Relaxed structures from a DFT study of interstitial O near the interface of amorphous Al2O3 on amorphous InGa3Zn2O8

They can include metastable forms and reference structures, such as a clean host or a free molecule. Learned potentials proposed many of the starting structures, and made any amorphous part.

A periodic cell (Al52Ga30In10O159Zn20, charge -1, net moment 1 μB), relaxed in r2SCAN:
271
Lattice="11 0 0 0 11 0 0 0 25.3497" pbc="T T T"
Ga 8.373 3.888 0.233
O 7.875 9.373 0.244
O 0.301 9.901 0.282
In 2.523 3.895 0.444
Zn 7.593 0.345 0.703
Zn 3.62 0.657 0.69
O 5.624 7.184 0.747
Ga 9.603 9.082 0.929
Ga 5.548 5.226 0.985
Ga 3.443 7.336 1.025
O 5.79 3.183 1.215
O 8.957 5.447 1.156
O 3.691 5.463 1.156
In 10.985 6.179 1.237
O 1.516 7.716 1.202
O 9 2.801 1.609
O 3 2.276 1.678
Zn 10.943 2.857 1.692
O 3.323 10.056 1.709
O 0.375 0.977 1.779
Zn 1.462 9.707 1.902
O 9.018 10.556 2.127
O 6.288 0.351 2.152
O 0.796 4.458 2.312
O 9.875 7.78 2.319
Ga 6.046 2.087 2.634
O 6.012 5.483 2.821
Zn 8.306 6.35 2.78
O 3.941 7.783 2.805
O 7.285 7.953 3.115
Ga 10.307 0.368 3.191
Zn 8.739 3.604 3.309
Ga 5.638 7.263 3.369
Ga 3.877 9.799 3.444
In 7.31 9.987 3.403
Ga 2.836 1.996 3.464
O 0.403 9.813 3.599
O 7.306 2.412 3.938
O 4.658 2.514 3.883
O 0.975 6.715 3.899
Ga 10.732 8.059 3.942
Zn 4.795 4.556 3.959
O 2.904 0.309 4.089
Ga 1.276 4.788 4.068
O 9.997 1.834 4.327
O 8.717 5.187 4.32
O 5.471 9.702 4.338
Zn 2.822 7.122 4.406
O 1.751 2.92 4.576
O 3.1 5.188 4.66
O 8.655 10.636 4.899
O 3.053 8.897 5.073
Zn 1.686 10.299 5.119
Ga 8.272 1.467 5.243
O 5.202 7.154 5.197
Ga 5.438 2.382 5.614
O 9.985 7.947 5.593
O 5.889 4.197 5.664
O 0.471 4.669 5.779
Zn 10.694 2.873 5.938
Ga 4.813 8.855 5.998
O 6.618 1.085 6.115
In 7.795 4.93 6.216
Zn 4.777 5.827 6.488
Zn 10.713 6.286 6.548
O 8.747 2.795 6.556
In 2.393 3.888 6.559
In 8.915 9.4 6.602
O 0.561 10.312 6.609
O 3.982 2.439 6.751
O 6.869 9.009 7.008
O 4.577 10.473 6.973
O 1.227 7.095 7.436
O 0.986 2.528 7.527
O 9.17 5.71 7.487
Ga 6.371 10.79 7.539
Zn 1.482 0.643 7.656
O 3.486 5.184 7.721
O 6.322 5.91 7.696
Ga 0.773 8.799 7.696
O 4.233 8.039 7.811
O 8.407 0.04 8.014
O 10.011 8.913 8.444
Ga 4.378 1.935 8.468
In 8.065 2.196 8.538
Ga 3.856 9.813 8.604
O 6.087 1.285 8.722
Zn 2.789 6.782 8.661
In 6.167 7.781 8.78
O 2.038 9.41 8.845
O 3.104 0.706 8.884
Ga 5.633 4.825 9.098
O 0.044 0.602 9.184
O 7.274 3.99 9.274
Zn 8.968 5.026 9.265
Ga 0.513 2.616 9.418
O 5.597 9.791 9.461
O 9.753 3.127 9.56
O 4.534 3.372 9.622
Ga 9.47 10.757 9.618
O 1.691 4.04 9.87
Ga 9.525 7.892 9.922
O 4.979 6.316 10.016
O 7.785 7.402 10.008
Zn 1.681 10.805 10.212
O 10.117 6.235 10.343
Zn 6.339 0.266 10.538
O 8.258 0.963 10.499
O 2.117 7.032 10.614
O 1.26 1.56 10.905
Ga 3.189 3.546 10.856
O 9.848 9.451 10.986
In 0.824 5.472 11.206
O 3.004 9.877 11.255
In 9.139 2.585 11.676
Zn 7.875 6.332 11.731
Ga 4.521 6.488 11.807
Ga 2.241 8.371 11.913
O 10.904 3.683 12.009
O 5.436 0.948 12.056
O 3.014 2.255 12.143
O 3.561 4.908 12.055
O 8.184 4.481 12.156
Zn 3.648 0.312 12.393
O 6.157 6.986 12.439
Ga 1.093 1.627 12.792
O 10.267 1.161 12.906
Ga 9.89 9.138 12.859
O 3.557 7.603 12.987
O 8.581 7.83 13.003
O 0.68 8.388 13.023
O 0.674 5.702 13.336
Ga 6.167 1.892 13.4
O 1.959 0.11 13.453
O 8.003 2.174 13.644
Ga 6.829 8.275 13.592
O 5.931 3.7 13.664
Al 0.024 4.129 13.714
Zn 4.008 4.074 13.709
Al 7.79 4.109 13.836
O 6.673 10.059 13.814
O 1.196 2.89 14.11
Al 0.742 7.125 14.311
O 9.728 10.047 14.455
Ga 9.461 0.979 14.617
O 9.527 4.097 14.638
O 7.489 5.629 14.801
Al 3.781 7.554 14.82
O 4.21 5.735 14.992
O 5.528 1.383 15.119
O 5.782 7.646 15.102
O 3.396 9.36 15.096
Al 2.028 10.527 15.093
O 2.133 6.867 15.299
Al 6.517 10.884 15.326
O 10.368 7.314 15.365
O 3.293 3.456 15.497
Al 5.87 5.81 15.618
Al 8.801 6.51 15.712
O 8.103 0.416 15.938
Al 1.46 2.555 15.856
Al 2.592 5.18 15.879
O 2.308 0.994 16.03
O 10.545 1.942 15.962
Al 9.976 9.026 15.968
O 0.724 9.693 16.025
Al 4.812 2.73 16.147
O 8.281 8.227 16.081
O 0.892 4.336 16.158
Al 9.854 3.613 16.421
O 5.842 4.154 16.479
O 5.785 9.848 16.523
Al 6.605 8.235 16.744
Al 4.112 9.428 16.726
O 8.141 2.921 16.978
O 9.033 5.231 16.953
O 4.136 7.719 17.034
O 6.71 6.394 17.194
Al 7.356 4.473 17.374
Al 8.056 1.26 17.497
O 2.735 5.363 17.627
O 4.394 1.983 17.655
O 2.973 10.253 17.665
O 1.633 2.565 17.814
Al 1.223 9.669 17.752
Al 2.769 1.071 17.916
O 10.261 9.152 18.083
O 10.385 3.504 18.234
Al 1.262 4.395 18.209
Al 2.968 7.037 18.159
O 1.495 8.009 18.235
O 6.624 0.655 18.337
O 9.443 0.856 18.517
O 6.935 8.576 18.465
O 0.971 0.229 18.599
Al 0.013 1.843 18.553
O 0.207 5.785 18.57
Al 7.337 6.874 18.939
Al 9.559 5.102 18.958
Al 10.846 7.479 18.95
O 7.592 4.827 19.099
O 9.083 6.913 19.107
Al 5.227 1.6 19.209
Al 9.551 10.276 19.348
Al 6.475 10.104 19.381
O 3.498 0.981 19.675
O 4.83 9.391 19.68
O 3.547 6.859 19.799
O 1.952 4.289 20.029
O 6.056 2.954 20.128
O 6.051 6.486 20.108
O 8.054 10.096 20.235
O 0.557 1.912 20.273
Al 1.076 0.17 20.487
Al 6.237 4.742 20.53
O 5.816 0.507 20.631
O 2.211 9.773 20.604
O 9.877 4.738 20.68
O 0.29 7.53 20.674
Al 4.998 7.868 20.666
Al 3.881 10.52 20.683
Al 3.019 5.515 20.791
O 10.533 10.332 20.783
Al 1.403 3.078 21.215
O 4.45 4.63 21.381
Al 6.659 1.865 21.48
Al 0.14 5.857 21.529
Al 1.836 8.17 21.536
O 6.34 8.605 21.658
O 1.896 6.266 21.926
O 3.686 8.223 21.916
Al 7.706 9.588 21.902
O 8.344 2.365 21.975
O 7.279 4.902 22.041
O 2.771 2.475 22.245
Al 8.972 4.243 22.151
O 1.103 0.408 22.291
O 0.504 3.997 22.392
O 4.015 10.96 22.492
Al 10.726 10.184 22.602
Al 4.211 3.425 22.663
O 9.194 9.068 22.731
O 5.712 2.5 22.845
O 9.874 6.055 22.769
O 7.204 0.108 22.872
O 0.916 8.834 23.046
Al 2.575 0.851 23.051
Al 8.535 1.37 23.46
Al 6.661 5.773 23.465
O 5.087 6.392 23.451
Al 4.299 7.914 23.508
Al 5.472 10.806 23.535
Al 9.329 7.485 23.558
O 10.033 0.484 23.89
O 9.335 3.784 23.945
Al 0.103 3.97 24.07
O 7.664 7.118 24.064
O 5.46 9.153 24.18
O 4.1 3.499 24.427
O 2.172 0.57 24.709
O 2.969 8.013 24.658
Al 5.759 2.616 24.771
O 6.699 4.58 24.841
Al 1.147 8.39 24.79
O 5.181 0.883 24.898
O 7.596 1.939 24.866
O 0.983 5.168 24.997
O 10.352 7.709 24.994
O 0.564 2.598 25.09
Al 6.658 8.2 25.092
Al 0.46 0.754 25.244

A periodic cell (Al52Ga30In10O159Zn20, charge -1, net moment 1 μB), relaxed in r2SCAN:
271
Lattice="11 0 0 0 11 0 0 0 25.3497" pbc="T T T"
Ga 8.356 3.898 0.228
O 7.855 9.369 0.227
O 0.268 9.898 0.274
In 2.497 3.897 0.427
Zn 7.558 0.328 0.713
Zn 3.586 0.681 0.678
O 5.622 7.182 0.769
Ga 9.571 9.082 0.932
Ga 5.527 5.222 0.963
Ga 3.396 7.33 1.012
O 3.668 5.464 1.147
O 5.757 3.18 1.201
O 8.929 5.457 1.165
O 1.485 7.722 1.2
In 10.961 6.181 1.254
O 8.969 2.815 1.608
O 2.962 2.289 1.675
Zn 10.915 2.857 1.696
O 3.269 10.096 1.708
O 0.335 0.972 1.763
Zn 1.414 9.725 1.902
O 8.969 10.551 2.132
O 6.26 0.346 2.17
O 0.767 4.458 2.322
O 9.849 7.792 2.332
Ga 6.018 2.088 2.617
O 5.99 5.487 2.8
Zn 8.287 6.393 2.781
O 3.9 7.813 2.77
O 7.246 7.991 3.107
Ga 10.261 0.377 3.176
Zn 8.688 3.661 3.283
Ga 5.602 7.277 3.285
Ga 3.822 9.853 3.431
Ga 2.802 2.018 3.461
In 7.274 10.009 3.468
O 0.359 9.831 3.606
O 7.268 2.442 3.925
O 4.63 2.528 3.861
Zn 4.765 4.57 3.929
O 0.939 6.716 3.864
Ga 10.699 8.067 3.963
O 2.834 0.339 4.104
Ga 1.252 4.806 4.077
O 9.987 1.876 4.279
O 8.703 5.228 4.313
Zn 2.786 7.13 4.343
O 5.398 9.768 4.362
O 1.73 2.948 4.578
O 3.087 5.206 4.67
O 8.667 10.689 4.907
O 2.939 8.92 5.021
O 5.136 7.216 5.12
Zn 1.594 10.351 5.137
Ga 8.282 1.525 5.214
Ga 5.45 2.431 5.574
O 5.883 4.238 5.624
O 10.008 7.994 5.633
O 0.499 4.706 5.817
Zn 10.675 2.919 5.877
Ga 4.626 8.862 5.946
O 6.629 1.129 6.103
In 7.792 4.985 6.224
Zn 4.797 5.88 6.405
O 8.724 2.862 6.504
In 2.408 3.885 6.558
Zn 10.732 6.33 6.606
O 3.988 2.429 6.709
In 9.121 9.58 6.688
O 0.539 10.297 6.693
O 4.533 10.469 6.949
O 7.08 9.167 7.15
O 0.915 2.479 7.444
O 1.346 7.061 7.422
Ga 6.3 10.812 7.425
O 9.2 5.694 7.506
O 6.325 5.994 7.617
O 3.623 5.135 7.729
O 4.229 8.061 7.722
Zn 1.443 0.612 7.777
Ga 0.858 8.742 7.768
O 8.808 0.246 8.073
Ga 4.379 1.926 8.432
In 8.007 2.242 8.493
O 10.12 8.842 8.472
Ga 3.85 9.787 8.617
O 6.089 1.216 8.688
Zn 2.879 6.739 8.712
In 6.224 7.831 8.724
O 3.118 0.7 8.851
O 2.036 9.483 8.914
Ga 5.405 4.849 8.964
O 7.086 4.017 9.135
Ga 0.35 2.765 9.241
Zn 8.729 5.164 9.288
O 9.612 3.214 9.543
O 5.519 9.75 9.529
O 4.389 3.32 9.584
O 0.241 0.865 9.667
O 1.602 3.975 9.797
Ga 9.583 10.927 9.77
O 4.886 6.448 9.864
O 7.83 7.304 9.929
Ga 9.551 7.902 9.944
Zn 1.913 0.03 10.361
O 8.18 0.976 10.546
O 10.046 6.214 10.472
Zn 6.26 0.263 10.556
O 2.046 6.956 10.578
Ga 3.08 3.425 10.914
O 9.851 9.488 10.988
In 0.791 5.383 11.244
O 3.024 9.802 11.323
O 2.425 1.724 11.471
In 9.083 2.541 11.68
Ga 4.717 6.472 11.715
O 4.495 4.63 11.783
Zn 8.071 6.328 11.806
Ga 2.258 8.263 11.877
O 10.947 3.436 12.008
O 5.306 1.049 12.057
O 8.197 4.43 12.204
O 6.303 7.055 12.352
Zn 3.636 0.221 12.499
O 2.457 4.371 12.454
O 10.277 0.993 12.816
Ga 1.042 1.598 12.762
O 3.611 7.439 12.899
Ga 9.966 9.191 12.861
O 8.662 7.874 13.023
O 0.716 8.352 13.032
O 0.257 5.691 13.315
Ga 6.167 1.848 13.435
O 1.952 0.104 13.491
O 8.019 2.058 13.614
Ga 6.894 8.29 13.587
Al 10.988 4.026 13.713
Zn 4.093 4.221 13.658
O 6.654 10.074 13.79
O 5.997 3.629 13.884
Al 7.808 4.058 13.89
O 1.156 2.785 14.136
Al 0.648 7.054 14.289
O 9.76 10.029 14.491
Ga 9.469 0.931 14.612
O 9.503 3.921 14.657
Al 3.779 7.479 14.741
O 7.542 5.617 14.812
O 4.251 5.703 15.003
O 5.506 1.326 15.135
O 2.119 6.736 15.145
O 5.81 7.62 15.068
O 3.376 9.277 15.051
Al 2.021 10.478 15.107
Al 6.512 10.853 15.334
O 3.292 3.425 15.479
O 10.379 7.294 15.461
Al 5.912 5.789 15.625
Al 8.794 6.511 15.786
O 8.095 0.371 15.944
Al 1.484 2.501 15.866
Al 2.586 5.112 15.852
O 2.334 0.942 16.041
O 10.547 1.855 15.998
Al 9.99 9.011 16.009
Al 4.824 2.728 16.124
O 0.874 4.274 16.148
O 8.28 8.242 16.085
O 0.737 9.657 16.051
Al 9.861 3.541 16.434
O 5.839 4.155 16.537
O 5.765 9.806 16.509
Al 6.609 8.22 16.736
Al 4.098 9.357 16.683
O 8.138 2.87 16.999
O 9.042 5.172 16.963
O 4.126 7.655 17.007
O 6.758 6.393 17.182
Al 7.366 4.42 17.395
Al 8.058 1.208 17.502
O 4.406 1.968 17.64
O 2.713 5.328 17.599
O 2.992 10.198 17.652
O 1.642 2.522 17.811
Al 1.244 9.631 17.768
Al 2.794 1.031 17.902
Al 2.97 6.988 18.15
O 10.262 9.118 18.09
O 10.391 3.457 18.243
Al 1.256 4.351 18.202
O 1.499 7.963 18.229
O 6.619 0.615 18.337
O 9.441 0.808 18.526
Al 0.019 1.791 18.541
O 6.931 8.558 18.463
O 0.984 0.188 18.602
O 0.207 5.744 18.574
Al 7.339 6.856 18.936
Al 10.849 7.441 18.941
Al 9.56 5.065 18.956
O 7.592 4.802 19.109
O 9.085 6.883 19.088
Al 5.228 1.576 19.194
Al 6.466 10.078 19.381
Al 9.539 10.231 19.357
O 3.508 0.947 19.657
O 4.831 9.359 19.694
O 3.547 6.821 19.79
O 1.95 4.256 20.024
O 6.046 2.932 20.124
O 6.048 6.464 20.098
O 8.041 10.057 20.246
O 0.552 1.878 20.267
Al 1.067 0.138 20.486
Al 6.229 4.721 20.523
O 5.81 0.484 20.631
O 2.207 9.747 20.603
O 9.864 4.715 20.683
O 0.281 7.506 20.667
Al 4.99 7.837 20.668
Al 3.878 10.496 20.68
Al 3.007 5.487 20.787
O 10.526 10.299 20.784
Al 1.387 3.052 21.21
O 4.444 4.616 21.383
Al 6.643 1.846 21.477
Al 0.127 5.836 21.527
Al 1.822 8.146 21.535
O 6.328 8.558 21.681
O 1.883 6.24 21.92
O 3.672 8.188 21.913
Al 7.685 9.559 21.913
O 8.324 2.346 21.98
O 7.263 4.888 22.038
Al 8.95 4.22 22.148
O 2.76 2.45 22.234
O 1.09 0.381 22.288
O 0.496 3.976 22.392
O 4.001 10.937 22.492
Al 10.709 10.164 22.601
Al 4.195 3.405 22.657
O 9.179 9.052 22.736
O 5.695 2.48 22.843
O 9.868 6.043 22.771
O 7.184 0.083 22.878
Al 2.56 0.831 23.044
O 0.896 8.812 23.043
Al 8.508 1.345 23.463
Al 6.645 5.765 23.458
O 5.068 6.377 23.484
Al 4.281 7.901 23.509
Al 5.453 10.792 23.542
Al 9.315 7.469 23.562
O 10.016 0.476 23.881
O 9.313 3.784 23.944
Al 0.081 3.974 24.067
O 7.649 7.103 24.064
O 5.435 9.139 24.187
O 4.08 3.489 24.42
O 2.143 0.57 24.702
O 2.943 8.008 24.652
Al 5.745 2.604 24.764
O 6.683 4.569 24.833
Al 1.115 8.384 24.79
O 5.158 0.874 24.9
O 7.574 1.92 24.867
O 0.956 5.173 25.001
O 10.327 7.699 25.003
O 0.539 2.602 25.089
Al 6.643 8.188 25.09
Al 0.43 0.756 25.231

A periodic cell (Al52Ga30In10O159Zn20), relaxed in r2SCAN:
271
Lattice="11 0 0 0 11 0 0 0 25.3497" pbc="T T T"
Ga 8.361 3.919 0.233
O 7.866 9.38 0.219
O 0.273 9.911 0.282
In 2.501 3.906 0.445
Zn 7.578 0.335 0.711
Zn 3.585 0.69 0.679
O 5.606 7.202 0.732
Ga 9.582 9.09 0.931
Ga 5.53 5.235 0.951
Ga 3.424 7.351 0.993
O 3.675 5.479 1.146
O 5.773 3.19 1.202
O 8.952 5.478 1.151
O 1.506 7.736 1.189
In 10.986 6.193 1.256
O 8.971 2.835 1.613
O 2.974 2.294 1.685
Zn 10.917 2.864 1.715
O 3.282 10.109 1.715
O 0.349 0.982 1.772
Zn 1.43 9.726 1.905
O 8.988 10.561 2.128
O 6.271 0.351 2.161
O 0.793 4.459 2.328
O 9.873 7.802 2.335
Ga 6.039 2.091 2.612
O 6.01 5.504 2.78
Zn 8.308 6.409 2.77
O 3.926 7.831 2.761
O 7.261 8.006 3.074
Ga 10.282 0.375 3.185
Zn 8.685 3.688 3.284
Ga 5.623 7.288 3.282
Ga 3.849 9.864 3.435
Ga 2.824 2.015 3.471
In 7.29 10.02 3.454
O 0.385 9.834 3.615
O 7.289 2.441 3.925
O 4.654 2.531 3.862
Zn 4.787 4.569 3.898
O 0.965 6.719 3.857
Ga 10.729 8.071 3.966
O 2.86 0.34 4.124
Ga 1.284 4.811 4.081
O 10.031 1.875 4.293
O 8.721 5.253 4.308
Zn 2.814 7.138 4.308
O 5.424 9.783 4.372
O 1.767 2.952 4.603
O 3.123 5.217 4.663
O 8.688 10.688 4.893
O 2.969 8.912 5.033
O 5.174 7.227 5.116
Zn 1.621 10.338 5.147
Ga 8.328 1.534 5.204
Ga 5.498 2.446 5.562
O 5.917 4.254 5.6
O 10.082 8.009 5.658
O 0.543 4.726 5.827
Zn 10.699 2.949 5.91
Ga 4.656 8.857 5.946
O 6.676 1.148 6.107
In 7.818 5.007 6.227
Zn 4.818 5.862 6.363
O 8.76 2.892 6.481
In 2.444 3.862 6.558
Zn 10.777 6.334 6.629
O 4.059 2.439 6.734
In 9.15 9.58 6.667
O 0.587 10.301 6.72
O 4.592 10.447 6.973
O 7.13 9.147 7.19
Ga 6.369 10.807 7.391
O 0.944 2.544 7.519
O 9.204 5.769 7.495
O 6.332 6.024 7.594
O 1.325 7.072 7.557
O 3.672 5.106 7.721
O 4.262 8.047 7.74
Zn 1.448 0.669 7.768
Ga 0.874 8.78 7.83
O 8.829 0.269 8.003
Ga 4.458 1.906 8.443
In 8.048 2.231 8.457
O 10.119 8.969 8.557
Ga 3.899 9.777 8.635
O 6.141 1.161 8.7
Zn 2.96 6.749 8.665
O 3.151 0.715 8.835
In 6.235 7.799 8.754
Ga 5.449 4.825 8.894
O 7.123 4.01 9.016
O 2.098 9.451 8.968
Zn 8.825 5.144 9.267
Ga 0.364 2.786 9.351
O 9.6 3.251 9.518
O 0.296 0.787 9.583
O 4.513 3.291 9.646
O 5.536 9.678 9.595
Ga 9.641 10.845 9.678
O 1.683 4.056 9.833
O 4.914 6.302 9.913
O 7.85 7.213 9.958
Ga 9.546 7.903 9.978
Zn 1.98 0.05 10.333
O 10.25 6.272 10.308
Zn 6.341 0.201 10.546
O 8.252 0.919 10.506
O 2.4 7.015 10.723
Ga 3.11 3.327 10.826
O 9.781 9.468 11.038
In 0.95 5.565 11.184
O 3.095 9.857 11.327
O 0.238 2.567 11.371
O 2.618 1.698 11.56
In 9.033 2.481 11.69
Zn 7.743 6.27 11.734
Ga 4.311 6.457 11.677
O 5.409 1.023 12.037
O 10.873 3.829 12.04
O 3.483 4.714 12.023
Ga 2.256 8.429 12.004
O 8.167 4.421 12.121
O 6.002 6.934 12.364
Zn 3.739 0.226 12.519
Ga 1.05 1.411 12.769
Ga 9.812 9.107 12.887
O 10.216 0.993 12.956
O 8.475 7.804 12.972
O 0.636 8.356 13.002
O 3.501 7.527 13.058
O 0.694 5.678 13.302
Ga 6.171 1.886 13.415
Ga 6.706 8.224 13.52
O 1.986 10.977 13.487
O 8.003 2.143 13.645
O 5.962 3.692 13.692
Zn 4.107 4.192 13.731
Al 7.82 4.088 13.826
O 6.57 10.018 13.778
O 1.28 2.741 13.971
Al 0.191 4.13 13.967
Al 0.747 7.1 14.293
O 9.691 9.956 14.517
O 9.532 4.048 14.611
Ga 9.453 0.888 14.661
O 7.493 5.602 14.787
Al 3.775 7.528 14.87
O 4.205 5.713 15.035
O 5.499 1.349 15.109
O 5.787 7.607 15.107
O 3.432 9.33 15.134
Al 2.049 10.461 15.15
O 2.116 6.848 15.316
O 10.368 7.255 15.345
Al 6.472 10.833 15.305
O 3.296 3.426 15.467
Al 5.883 5.785 15.629
Al 8.801 6.469 15.704
Al 1.507 2.519 15.773
O 0.874 4.323 15.774
Al 2.567 5.152 15.849
O 8.052 0.388 15.923
O 10.556 1.918 15.938
O 2.316 0.962 16.026
Al 9.991 8.952 16.006
O 0.731 9.636 16.045
Al 4.801 2.701 16.144
O 8.306 8.169 16.129
Al 9.784 3.549 16.403
O 5.834 4.122 16.482
O 5.792 9.799 16.535
Al 6.635 8.202 16.751
Al 4.125 9.375 16.783
O 9.016 5.184 16.941
O 8.117 2.877 16.981
O 4.103 7.655 17.031
O 6.702 6.358 17.203
Al 7.338 4.439 17.387
Al 8.011 1.213 17.495
O 2.641 5.298 17.601
O 4.378 1.961 17.653
O 1.624 2.602 17.74
O 2.96 10.227 17.662
Al 1.22 9.636 17.775
Al 2.754 1.055 17.904
Al 2.928 6.973 18.149
O 10.261 9.126 18.092
O 10.397 3.492 18.187
O 1.479 7.971 18.247
O 6.592 0.619 18.345
Al 1.282 4.345 18.371
O 9.433 0.829 18.475
Al -0.001 1.818 18.495
O 6.925 8.539 18.482
O 0.974 0.235 18.56
O 0.207 5.743 18.586
Al 9.546 5.072 18.956
Al 7.328 6.839 18.951
Al 10.834 7.447 18.963
O 7.59 4.79 19.106
O 9.078 6.877 19.093
Al 5.202 1.573 19.213
Al 9.536 10.263 19.338
Al 6.45 10.063 19.403
O 4.785 9.365 19.632
O 3.461 0.968 19.669
O 3.535 6.798 19.777
O 6.039 2.918 20.135
O 1.968 4.255 20.083
O 6.035 6.449 20.106
O 0.554 1.924 20.219
O 8.045 10.111 20.228
Al 1.072 0.178 20.462
Al 6.22 4.707 20.541
O 5.768 0.469 20.63
Al 4.978 7.845 20.627
O 2.184 9.764 20.586
O 9.873 4.713 20.679
O 0.267 7.512 20.682
Al 3.864 10.498 20.673
Al 3.021 5.507 20.839
O 10.53 10.339 20.76
Al 1.378 3.034 21.254
O 4.448 4.611 21.401
Al 6.644 1.817 21.49
Al 0.122 5.842 21.548
Al 1.808 8.171 21.536
O 6.327 8.621 21.58
O 1.877 6.263 21.94
O 3.67 8.207 21.881
Al 7.692 9.591 21.892
O 8.327 2.357 21.968
O 7.266 4.889 22.039
Al 8.951 4.219 22.147
O 1.083 0.438 22.26
O 2.763 2.46 22.259
O 0.487 3.984 22.406
O 3.986 10.936 22.487
Al 10.708 10.201 22.585
Al 4.203 3.404 22.677
O 9.18 9.073 22.714
O 7.179 0.122 22.844
O 5.697 2.471 22.849
O 9.854 6.048 22.774
Al 2.556 0.834 23.048
O 0.901 8.857 23.036
O 5.074 6.401 23.434
Al 8.523 1.383 23.465
Al 6.648 5.779 23.451
Al 4.283 7.921 23.483
Al 5.449 10.816 23.528
Al 9.317 7.49 23.554
O 10.022 0.492 23.875
O 9.312 3.769 23.943
O 7.646 7.129 24.041
Al 0.079 3.974 24.084
O 5.458 9.152 24.139
O 4.093 3.501 24.436
O 2.952 8.034 24.632
O 2.139 0.566 24.701
Al 5.749 2.602 24.774
O 6.691 4.594 24.833
Al 1.123 8.409 24.784
O 5.153 0.877 24.899
O 7.574 1.925 24.87
O 0.962 5.178 25.003
O 10.338 7.717 24.991
O 0.545 2.607 25.102
Al 6.647 8.21 25.074
Al 0.434 0.764 25.246
